Ga4Al2P3Sb3 in P-4m2 by GGA-PBE => formation enthalpy -0.25 eV atom⁻¹
CdSiCS in P3m1 by GGA-PBEsol => calculated lowest direct band-gap energy E<sub>dir</sub> 0.822 eV
BaSrTi2O6 in Fm-3m, +1.2% biaxial strain in the (110) plane by LDA => strain energy per atom 3.970 meV atom⁻¹, ⟨σ<sub>∥</sub>⟩ (tension positive) 4.659 GPa
GeS (germanium monosulfide), isolated sheet, ε<sub>biax</sub> = -1.2% in plane by LDA => VBM depth below vacuum 5.49 eV
magnesium iridium nickel oxide (Mg<sub>2</sub>IrNiO<sub>6</sub>) in P2<sub>1</sub>/c, no. 14 by r²SCAN => max. atomic spin moment m<sub>s</sub> 1.570 μB
In<sub>2</sub>STe in Fdd2, no. 43 by LDA (remark: doubtful: it includes the strain energy of another functional's geometry) => formation enthalpy -0.37 eV atom⁻¹
potassium sodium scandium fluoride (K<sub>2</sub>NaScF<sub>6</sub>) in P4/mmm, no. 123, ε<sub>biax</sub> = +1.6% in the (110) plane by GGA-PBE (remark: doubtful) => CBM effective mass 4.71 mₑ
HfSSe in P-3m1, P-3m1 order with 38% unlike pairs by r²SCAN (remark: doubtful: it includes the strain energy of another functional's geometry) => relative energy taking the P3m1 atomic ordering with 25% unlike-species pairs as zero 0.077 meV atom⁻¹